Computed values

Calculations on an O atom (bonded to 2 In, 1 Ga and 1 Zn; 2.95 Å from the defect) at an O vacancy holding one H (charge +1; as H on metal; the missing O was bonded to 2 In and 1 Ga; nearest metals Ga at 1.8 Å, In at 2.3 Å, In at 2.4 Å, Ga at 3.3 Å and Zn at 3.4 Å) in underdense amorphous InGaZnO4 of density 4.75 g/cm³ with r2SCAN (remark: not checked against measurements; a learned potential made the glass; without the cell's charged background, about 0.2 eV higher per unit of positive charge; with the core hole its sign may differ) yield an O 1s BE shift (initial state only) vs. mean O BE of the defect-free film of 0.61 eV and an O 1s binding energy shift in the initial-state approximation, relative to the same atom without the defect of 0.23 eV.